Computed values

GFN1-xTB (tight binding) run on ZrW4Se10 in P-3m1, trigonal finished: atomic volume = 19.2 Å³/atom
DFT-r2SCAN run on ordered MgGeTe0.75S0.25Se in P1, triclinic finished: atomic volume = 24.8 Å³/atom
rSCAN run on Sr2HfSnO6 in C2/m, at 10 GPa finished: theoretical E_g (direct) = 5.410 eV
BEEF-vdW run on SrNi2Sb2 in I4/mmm, tetragonal finished: ΔE_f = -0.51 eV per atom